According to HSE06-D3(BJ)//r2SCAN+rVV10, the reaction In(dmae)2* + F* + Hdmae(g) → In(dmae)3* + HF(g) (dmae = 2-dimethylaminoethoxide) at a top In atom (originally bonded to 6 F) on (01-12) InF3 (1.17 nm² cell) (remark: not checked against measurements; crowded by its periodic images) has a reaction energy of ligand uptake of 0.30 eV. According to r2SCAN+rVV10, the reaction Al(CO)* + CO(g) → Al(CO)2* at a top Al atom (originally bonded to 6 F) on 6-fold site of α-AlF3(01-12) (1.92 nm² cell) (remark: not checked against measurements; a state may be metastable) has a reaction energy of ligand uptake of 1.78 eV. According to HSE06-D3(BJ)//r2SCAN+rVV10, the reaction Cr* + F* + HCl(g) → CrCl* + HF(g) at a top Cr atom (originally bonded to 5 F) on CrF3(01-12) at its fivefold site (1.27 nm² cell) (remark: not checked against measurements; a state may be metastable) has a reaction energy of ligand uptake of -0.17 eV. At the rev-vdW-DF2//r2SCAN+rVV10 level, the reaction Y* + CH3OH(g) → Y(OCH3)* + H* (on O) at a top Y atom (originally bonded to 5 O) on bare bixbyite Y2O3(111) (1.94 nm² cell) (remark: not checked against measurements; a state may be metastable) shows a reaction energy of ligand uptake of -2.11 eV. At the RPBE//r2SCAN+rVV10 level, the reaction Ti(CH3COO)3* + CH3COOH(g) → Ti(CH3COO)4* + H* (on O) at a top Ti atom (originally bonded to 5 O) on clean anatase TiO2(101) (1.55 nm² cell) (remark: not checked against measurements; a state may be metastable; the last uptake includes an O atom's return to its site) shows a reaction energy of ligand uptake of -0.57 eV. At the RPBE//r2SCAN+rVV10 level, the reaction Hf(NMe2)* + F* + Ga(NMe2)3(g) → Hf(NMe2)2* + GaF(NMe2)2(g) at a top Hf atom (originally bonded to 6 F) on (-111) HfF4 (1.78 nm² cell) (remark: not checked against measurements; a state may be metastable) shows a reaction energy of ligand uptake of 0.40 eV. According to ωB97M-V//r2SCAN+rVV10, the reaction Hf* + TMEDA(g) → Hf(TMEDA)* (TMEDA = tetramethylethylenediamine) at a top Hf atom (originally bonded to 6 F) on amorphous-phase HfOF2 (1.39 nm² cell) (remark: not checked against measurements; one site of one small amorphous model) has a reaction energy of ligand uptake of -2.26 eV. According to RPBE//r2SCAN+rVV10, the reaction Zr* + THF(g) → Zr(THF)* at the added Zr atom (originally bonded to 6 F) on β-ZrF4(100) with one added ZrF4 unit (1.54 nm² cell) (remark: not checked against measurements) has a reaction energy of ligand uptake of -0.57 eV.